Simulation summary

gas-phase dissociative electron attachment e⁻ + Fe(OH)(Me-amd) → Fe(Me-amd)⁻ + OH, Me-amd: N,N'-dimethylacetamidinato by ωB97M-V//ωB97X-D3(BJ) (remark: not checked against measurements) → thermodynamic energy threshold E_thr at 0 K 4.32 eV